Calculated properties

We ran r²SCAN on the Si adatom on the mixed Os/Si-terminated OsSi(110) surface (CsCl structure) (without surface reconstruction) (remark: this method missed its lab check on pure metals' adatoms; this ideal face wouldn't be stable in equilibrium; uses lower magnetic states in which it wasn't relaxed) and found that its migration energy along [001] is 0.67 eV and its activation energy for migration across [001] is 0.34 eV.

We ran scalar-relativistic r2SCAN on an isolated pair of neutral Mg and Zr atoms (lowest electronic state found) and found that its HOMO energy at 1.1 Å is -3.90 eV, its HOMO energy at 1.2 Å is -3.64 eV, its HOMO energy at 1.3 Å is -3.36 eV, its HOMO energy at 1.4 Å is -3.20 eV, its HOMO energy at 1.5 Å is -3.09 eV and its HOMO energy at 1.6 Å is -3.58 eV.

We ran HSE06 on r2SCAN geometries on an O atom (bonded to 1 In, 1 Ga and 1 Zn at 1.81 to 2.03 Å) in InGaZnO4 in a low-density amorphous state at 4.75 g/cm³ (defect-free, melt-quenched sample 1) (remark: such values missed their lab check; a learned potential made the glass) and found that its C_Q (e²qQ/h) of ¹⁷O is 3.86 MHz.

When the [1-10] step on the (110) surface of Ru-Al compound RuAl [Pm-3m] (unreconstructed single-layer step, vicinal (4 4 -1) surface, terrace width 11.9 Å, second most stable edge termination in PBEsol at mid-range chemical potentials, lowest-coordinated atom Ru (CN 7), deficit of 0.5 Al atoms per period relative to bulk and terraces, averaged over Ru atoms with CN 10 (cutoff 3.09 Å)) is calculated with GGA-PBEsol, the displacement u_⊥ from the bulk lattice site (normal to the vicinal plane, positive outwards) is -0.03 Å, the mean signed deviation of bond lengths from their bulk values is -0.9 % and the occupied d-band center relative to the Fermi level is -1.91 eV.

We ran rev-vdW-DF2 on atomic Cl on the Al/Rh-terminated RhAl(110) surface (1.3 Cl atoms/nm², most stable site) and found that its maximal displacement magnitude among host atoms is 0.10 Å and its elastic strain energy stored in the host lattice is 0.13 eV.

When the Ca-Ag compound Ca5Ag3 [I4/mcm] (DFT-r2SCAN optimised crystal structure) is calculated with PBEsol + Boltzmann transport with a constant mean free path (remark: the same calculation in r2SCAN missed its lab check), the 1/(e·abs(mean R_H)) at 295 K is 1.27 ×10²² cm⁻³ and the μ_H/λ at 295 K (mean free path λ in nm) is 2.31 cm2/V·s.

We ran r2SCAN+rVV10 + SOC on Zr substitutional at the Se site of freestanding single-layer 1T-ZrSe2 (remark: such values missed their lab check) and found that its (1-/2-) double acceptor level above the valence band is 1.11 eV, its (1-/2-) double acceptor level below the conduction band is -0.42 eV and its vacuum-referenced (-1/-2) charge transition level is -4.72 eV.

When a melt-quenched MoO2 interlayer about 14 Å thick between bcc Mo(110) electrodes (minimum-energy sample out of 3 small ones, bottom layer first, close-packed directions ∥) is calculated with LDA + Landauer transport (remark: the same calculation in r2SCAN missed its lab check on sharp joins of pure metals; a learned potential made the glass; its magnetic state is unsure), the spin-up areal resistance is 33.3 fΩ m² and the spin-down resistance-area product is 19.0 fΩ m².